According to rev-vdW-DF2, Ru(cyclo[C(CHCH3)CHCHCHCHCH]) on the Ru(10-11) surface has a shortest Ru-Ru bond length at the adsorbate/surface interface of 2.33 Å, a shortest C–Ru bond length between adsorbate and surface of 2.16 Å, a Ru–C bond distance in the adsorbate of 2.12 Å and a longest C-C bond length in the adsorbate of 1.52 Å.